Simulation summary

According to DFT-PBEsol, In5P2AsBi2 (R3m, rhombohedral) has a mean atomic volume of 30.6 Å^3/atom.
According to MS-PBEl, ZrCoNiSi2 (I-4m2, tetragonal) has a formation energy from the elements of -0.78 eV/atom.
At the HSE06+D3(BJ) level, Al2Te2BrI (P1, triclinic) shows a highest Γ-point phonon frequency of the simulation cell of 449.3 cm^-1.
At the WC level, ScIrRhGa (F-43m) (remark: without LO-TO splitting) shows an ω_max(Γ) of 274 cm^-1.
At the DFT-PBEsol level, Ta5Ru (Cmmm, orthorhombic) shows a mean atomic volume of 16.8 Å^3/atom.
According to DFT-PBEsol, AuGeAs2 (C2/m) (+2% biaxial strain in the (100) plane) has a softest optical mode frequency at q = 0 (negative if unstable) of 51.27 cm^-1.
According to MEAM (force field), MnCo (Pmma) (at 8 GPa) has a mean atomic volume of 11.0 Å^3/atom.
According to DFT-HSE06, InGa2SbAs2 (Imm2) has a theoretical energy band gap of 0.36 eV.
At the DFT-HSE06 level, Cd4Zn3S6Se (R3m, rhombohedral) (+0.5% equibiaxial strain in (0001)) shows a mean atomic volume of 23.7 Å^3/atom.
At the PBEsol+D3(BJ) level, Cs2Rb2HFBr2 (P2/m) (remark: doubtful: it includes the strain energy of another functional's geometry) shows a mixing enthalpy with respect to P2/m Rb4HFBr2 and P2/m Cs4HFBr2 of 13.25 meV per atom.
At the DFT-r2SCAN level, In2GaAlSb3As (P1, triclinic) (+1% equibiaxial strain in (001)) shows an E(ε) − E(0) of 1.480 meV per atom and an average in-plane stress (tensile positive) of 0.775 GPa.
At the DFT-PBEsol level, Pd6Cu2AgZn3 (P-1, triclinic) shows a polycrystalline P-wave velocity of 4.685 km/s, a transverse acoustic velocity vT in polycrystalline form of 2.159 km/s and a Debye characteristic temperature from elastic data of 300.8 K.
At the DFT-HSE06 level, CrTaF6 (Fm-3m, cubic) (remark: doubtful: it includes the strain energy of another functional's geometry) shows a formation energy from the elements of -2.90 eV/atom.
At the DFT-HSE06 level, MgPSe2Br (C2/m, monoclinic) shows a theoretical energy band gap of 1.28 eV.
At the B1WC level, Zn3AsBr2Cl (Pm, monoclinic) shows a theoretical energy band gap of 2.17 eV.
According to PET-OMat-S (machine-learned potential), Li2BaCaAs2 (P-3m1) (remark: without LO-TO splitting) has an ω_max(Γ) of 374 cm^-1.